DFT results

With r²SCAN ΔSCF on r²SCAN+rVV10 geometries, we obtain for an N atom (bonded to 2 C and Ti, and to Ga of the surface) of intact adsorbed Ti(NMe2)4 on amorphous InGaZnO4 with a surface OH density of 6.9 nm⁻² (θ = 0.86 nm⁻²) (remark: not checked against measurements; one small patch, and a learned potential made the glass; the surface is metastable, as it has a lower form) a ΔBE(N 1s) vs. N bonded to 2 C and Ti in Ti(NMe2)4(g) of 0.42 eV, an initial-state part of the N 1s shift (relative to N bonded to 2 C and Ti in gaseous Ti(NMe2)4) of 1.25 eV and a final-state (screening) part of the N 1s shift (relative to N bonded to 2 C and Ti in gaseous Ti(NMe2)4) of -0.83 eV.

Calculations on an N atom (in C2H6N; bonded to 2 C, and to Zn of the surface) of the adsorbed product of the step Hf(NMe2)4 → Hf(NMe2)3* + NMe2* on bare wurtzite ZnO(10-10) (coverage 0.75 per nm²) with PBEsol ΔSCF on r²SCAN+rVV10 geometries (remark: not checked against measurements; the product may have lower forms) yield a core-level shift (CLS) of N 1s referenced to the N atom with 2 C and one Hf as nearest neighbors in an isolated Hf(NMe2)4 molecule of -0.61 eV.

With PBEsol ΔSCF on r²SCAN+rVV10 geometries, we obtain for an N atom (in C2H8NSi; bonded to 2 C and Si; accepting an H bond from O) of the adsorbed product of the step O-SiH(NMe2)2* → O-SiH2(NMe2)* + MeN=CH2 (earlier: SiH(NMe2)3 binds at O-H and loses NMe2 as HNMe2) on SiO2(101) (α-cristobalite, single SiOH: 4.9 nm⁻²) (θ = 0.61 nm⁻²) (remark: not checked against measurements; the product may have lower forms) a N 1s core-level shift (CLS) referenced to N with 2 C and one Si as bonded neighbors in the free tris(dimethylamino)silane (3DMAS) molecule of 1.05 eV.

Calculations on an N atom (bonded to 2 C and Mo) of intact adsorbed Mo(NMe2)4 on bare (0001)-oriented ruthenium surface (θ = 0.99 nm⁻²) with RPBE ΔSCF on r²SCAN+rVV10 geometries (remark: not checked against measurements; the hole is probably overscreened in this small cell; a charge-transfer final state, so the main line may lie higher) yield a core-level N 1s binding-energy shift (relative to N bonded to 2 C and Mo in gaseous Mo(NMe2)4, after adding the adsorbate-free surface's work function) of -0.39 eV.

With r²SCAN ΔSCF on HSE06 geometries, we obtain for an N atom (bonded to 3 Si at 1.71 to 1.77 Å; 1.7 Å from the defect's centre; 5.0 Å into the amorphous Si3N4 from the interface) at a Si dangling bond (backed by three N) (charge +1; 6.4 Å into the amorphous Si3N4 from the interface) in a stack of SiO2/Si3N4 stack (remark: atoms' shifts narrowly missed their lab check; one small model of the interface) a N 1s binding energy shift relative to the average inside the defect-free amorphous Si3N4 of 1.08 eV.

Calculations on a N-on-B antisite (NB) in h-BN (P63/mmc, #194) (at the measured lattice, charge 0, atom: N with 3 N at 1.48 Å, part of the defect) with PBEsol ΔSCF on r²SCAN geometries (remark: such values missed their lab check) yield a N 1s BE shift vs. pristine crystal of 3.58 eV.

With LAK ΔSCF on r²SCAN geometries, we obtain for an N atom (bonded to 5 Ti at 2.06 to 2.15 Å and 1 Y at 2.87 Å; bonded to the added Y; in the electrode's outer plane) at Y on Hf's site (2.8 Å into the monoclinic HfO2(010) from the electrode's outer plane) in a stack of monoclinic HfO2(010) between TiN(001) electrodes (remark: atoms' shifts narrowly missed their lab check; one small model of the interface; the stack has a lower, rebuilt form) a ΔE_B(N 1s) relative to the same atom in the defect-free system of -0.01 eV.

With HSE06 ΔSCF on r²SCAN geometries, we obtain for a pair made of a Si monovacancy and Si-site Ge (VSi–GeSi) in beta-Si3N4 (charge -2, on the N site with 3 Si at 1.73 Å, atom: N with 2 Si at 1.62 to 1.63 Å, 1.9 Å from the defect) (remark: such values missed their lab check) a N 1s BE shift referenced to the same crystallographic site in the pristine host of -3.58 eV and a N 1s XPS chemical shift vs. the mean of all nitrogen sites in the defect-free crystal of -3.48 eV.

Calculations on an N atom (bonded to 1 C at 1.34 Å and 4 Ti at 2.06 to 2.20 Å; bonded to the added C; in the electrode's outer plane) at C on O's site (0.8 Å outside the electrode's outer plane) in a stack of TiN(001)/m-ZrO2(010)/TiN(001) stack with 5.5 extra O atoms per nm² with r²SCAN ΔSCF (remark: atoms' shifts narrowly missed their lab check; one small model of the interface; includes a wider rearrangement of the stack; atoms move off their sites) yield a ΔE_B(N 1s) relative to the same atom in the defect-free system of 1.24 eV.

Calculations on a pair made of O-site N and O-site C (NO–CO) in monoclinic HfZrO4 (Pc, #7) (polar orthorhombic phase, Hf and Zr in alternate (001) planes, charge +1, on the O site with 2 Hf at 2.12 to 2.24 Å and 2 Zr at 2.15 to 2.26 Å and the O site with 2 Hf at 2.13 to 2.25 Å and 2 Zr at 2.13 to 2.26 Å, atom: N with 1 C at 1.32 Å, 2 Zr at 2.17 to 2.22 Å and 2 Hf at 2.39 to 2.71 Å, part of the defect) with PBEsol ΔSCF on r²SCAN geometries (remark: such values missed their lab check) yield a N 1s XPS chemical shift vs. N on the O site (q = -1) of 2.71 eV.

With PBEsol ΔSCF on r²SCAN geometries, we obtain for a pair made of a N self-interstitial and Al-site B (N_i–B_Al) in AlN (charge -1, atom: N with 1 B at 1.47 Å, 1 N at 1.49 Å and 3 Al at 1.97 to 2.16 Å, part of the defect) (remark: such values missed their lab check) a N 1s BE shift vs. pristine crystal of -0.10 eV.

Calculations on an N atom (in C9H24HfN3; bonded to 2 C and Hf) of the adsorbed product of the step O-H* + Hf(NEtMe)4 → O-Hf(NEtMe)3* + HNEtMe on surface-hydroxylated bixbyite-structured In2O3(111) bearing 3.4 bridge-bonded OH per nm² (θ = 0.56 nm⁻²) with r²SCAN ΔSCF on r²SCAN+rVV10 geometries (remark: not checked against measurements; the product may have lower forms) yield a change in N 1s binding energy from its value for N bonded to 2 C and one Hf in tetrakis(ethylmethylamido)hafnium(IV) vapour of -1.46 eV, a nitrogen 1s chemical shift (initial-state part only) vs. N bonded to 2 C and Hf in gas-phase tetrakis(ethylmethylamino)hafnium of -0.70 eV and a contribution of final-state effects to the N 1s XPS shift relative to nitrogen bonded to 2 C and Hf in gaseous tetrakis(ethylmethylamido)hafnium of -0.76 eV.

Calculations on Ga-site As (AsGa) in GaN (charge 0, atom: N with 1 As at 1.93 Å and 3 Ga at 1.96 to 2.00 Å, 1.9 Å from the defect) with r²SCAN ΔSCF (remark: such values missed their lab check) yield a N 1s BE shift vs. pristine crystal of 0.45 eV, an initial-state component of the nitrogen 1s XPS chemical shift, referenced to the defect-free host of 0.69 eV and a ΔE_B(N 1s) due to final-state effects (vs. the pristine host) of -0.24 eV.

With PBEsol ΔSCF on r²SCAN+rVV10 geometries, we obtain for an N atom (in C9H24HfN3; bonded to 2 C and Hf; one of 3 alike) of the adsorbed product of the step Si-H* + Hf(NEtMe)4 → Si-Hf(NEtMe)3* + HNEtMe on (2×1)-reconstructed Si(100) surface with each dimer atom capped by one H (θ = 0.85 nm⁻²) (remark: not checked against measurements; the product may have lower forms) a change in N 1s binding energy from its value for N bonded to 2 C and one Hf in tetrakis(ethylmethylamido)hafnium(IV) vapour of -0.05 eV.

Calculations on an N atom (bonded to 1 Si at 1.80 Å, 1 Al at 1.90 Å and 2 Ga at 1.95 to 1.98 Å; 0.7 Å into the Al0.25Ga0.75N from the interface at the N face (000-1) of Al0.25Ga0.75N) in a stack of Al0.25Ga0.75N with SiO2 films on its polar faces with r²SCAN ΔSCF on HSE06 geometries (remark: atoms' shifts narrowly missed their lab check; one small model of the interface) yield a N 1s binding energy shift relative to the average inside the Al0.25Ga0.75N layer of 0.47 eV.

Calculations on an N atom (bonded to 2 H, and to 2 Ir of the surface) of intact adsorbed NH2 on Ir(111), with a quarter layer of O in fcc hollows (2×2) (coverage 0.98 per nm²) with RPBE ΔSCF on r²SCAN+rVV10 geometries (remark: not checked against measurements) yield a XPS chemical shift of N 1s vs. N bonded to 3 H in NH3(g) (adsorbate-free surface work function added) of -1.55 eV.

Calculations on an N atom (bonded to 2 C, and to Mo of the surface) of intact adsorbed 1,2,4-triazole on bare Mo(110) (coverage 0.89 per nm²) with RPBE ΔSCF on r²SCAN+rVV10 geometries (remark: not checked against measurements) yield a core-level N 1s binding-energy shift (relative to N bonded to 2 C in gaseous triazole, after adding the adsorbate-free surface's work function) of -2.26 eV.

Calculations on an N atom (bonded to 2 C and Si; one of 2 alike) of intact adsorbed SiH(NMe2)3 on amorphous Al2O3 with a surface OH density of 7.2 nm⁻² (θ = 0.90 nm⁻²) with HSE06 ΔSCF on r²SCAN+rVV10 geometries (remark: not checked against measurements; one small patch, and a learned potential made the glass; the surface is metastable, as it has a lower form) yield a N 1s core-level shift (CLS) referenced to N with 2 C and one Si as bonded neighbors in the free tris(dimethylamino)silane (3DMAS) molecule of 0.67 eV.

Calculations on an N atom (in C9H24HfN3; bonded to 2 C and Hf, and to Hf of the surface) of the adsorbed product of the step O-H* + Hf(NEtMe)4 → O-Hf(NEtMe)3* + HNEtMe on HfO2(001) (monoclinic, hydroxylated, bridging OH at 7.6 nm⁻²) (θ = 0.95 nm⁻²) with r²SCAN ΔSCF on r²SCAN+rVV10 geometries (remark: not checked against measurements; the product may have lower forms) yield a change in N 1s binding energy from its value for N bonded to 2 C and one Hf in tetrakis(ethylmethylamido)hafnium(IV) vapour of -0.03 eV, a nitrogen 1s chemical shift (initial-state part only) vs. N bonded to 2 C and Hf in gas-phase tetrakis(ethylmethylamino)hafnium of 0.94 eV and a contribution of final-state effects to the N 1s XPS shift relative to nitrogen bonded to 2 C and Hf in gaseous tetrakis(ethylmethylamido)hafnium of -0.97 eV.

With RPBE ΔSCF on r²SCAN+rVV10 geometries, we obtain for an N atom (in C2H6N; bonded to 2 C, and to Ti of the surface) of the adsorbed product of the step HfCp(NMe2)3 → Hf(C5H5)(NMe2)2* + NMe2* on clean TiN(100) (θ = 0.86 nm⁻²) (remark: not checked against measurements; the program warned about the relaxation's electronic state; the product may have lower forms; the hole is probably overscreened in this small cell) a N 1s core-level shift (CLS) referenced to N with 2 C and one Hf as bonded neighbors in the free CpHf(NMe2)3 molecule, corrected by adding the work function of the adsorbate-free surface of -2.36 eV.

Calculations on an N atom (bonded to 3 Si at 1.70 to 1.72 Å; 4.7 Å from the defect's centre; 3.7 Å into the amorphous Si4O5N2 from the interface) at interstitial H (charge -1; 4.2 Å into the amorphous Si4O5N2 from the interface) in a stack of Si4O5N2-on-silicon system with (001) substrate orientation with HSE06 ΔSCF (remark: atoms' shifts narrowly missed their lab check; one small model of the interface) yield a N 1s binding energy shift relative to the average inside the defect-free amorphous Si4O5N2 of -0.32 eV.

Calculations on a pair made of C-site O and C-site N (OC–NC) in 4H-SiC (P63mc, #186) (4H polytype, charge +1, on the C site with 4 Si at 1.89 Å, atom: N with 3 Si at 1.81 to 1.82 Å, part of the defect) with r²SCAN ΔSCF (remark: such values missed their lab check) yield a N 1s XPS chemical shift vs. N on the C site (q = +1) of -1.28 eV, a N 1s BE shift due to initial-state effects, relative to the N-on-C defect at q = +1 of -1.36 eV and a final-state contribution to the N 1s core-level shift relative to N on the C site in charge state +1 of 0.08 eV.

With PBEsol ΔSCF on HSE06 geometries, we obtain for an N atom (bonded to 3 Si at 1.63 to 1.80 Å; 3.8 Å from the defect's centre; 4.1 Å into the amorphous Si3N4 from the interface at the Ga face (0001) of GaN) at an N vacancy (charge -1; 5.5 Å into the amorphous Si3N4 from the interface at the Ga face (0001) of GaN) in a stack of GaN with Si3N4 films on its polar faces (remark: atoms' shifts narrowly missed their lab check; one small model of the interface; includes a wider rearrangement of the stack; atoms move off their sites; a bond of the stack has broken) a ΔE_B(N 1s) relative to the same atom in the defect-free system of -1.09 eV, a contribution of initial-state effects to the nitrogen 1s XPS shift compared with the same atom without the defect of -1.14 eV and a core-hole screening contribution to the N 1s shift with respect to the same atom in the absence of the defect of 0.05 eV.

Calculations on an N atom (bonded to 1 Al at 1.89 Å and 3 Ga at 1.95 Å; 5.1 Å from the defect's centre; 4.2 Å into the Al0.25Ga0.75N from the interface at the N face (000-1) of GaN) at an N vacancy (charge 0; spin moment 1 μB; 0.9 Å into the GaN from the interface at the N face (000-1) of GaN) in a stack of pseudomorphic Al0.25Ga0.75N on GaN(0001) with PBEsol ΔSCF on HSE06 geometries (remark: atoms' shifts narrowly missed their lab check; one small model of the interface; the alloy is an ordered stand-in; the mean of any spin-split line; includes this model's interface dipole) yield a ΔE_B(N 1s) with respect to the mean E_B inside the GaN without the defect of -0.09 eV.